formula & symmetry & case & method & remark & result \\
\hline
NbMoGe₂ & Imm2, No. 44 & - & HSE06 hybrid DFT & - & formation energy -0.12 eV/atom \\
V₄ZnAlC₂ & P6̄m2, No. 187 & same cell size and shape as V₄AuAlC₂ & DFT (PBEsol) & - & density of states within about 0.2 eV of the Fermi level 0.570 states/eV per atom \\
InGa₂N₂As & Imm2, No. 44 & +1.5% (001) biaxial strain, out-of-plane dimension fixed & r2SCAN meta-GGA & without LO-TO splitting & highest zone-center phonon frequency 520 cm-1 \\
LiScSn₂O₆ & R3, No. 146 & under uniaxial strain of +2.4% in the [0001] direction & HSE06 hybrid DFT & - & lattice constant a 5.262 Å; lattice constant c 14.46 Å; density 5.534 g/cm³; mean distance to the nearest neighbour 2.040 Å; shortest distance from Li to its first shell of neighbours 2.041 Å; longest distance from Li to its first shell of neighbours 2.041 Å \\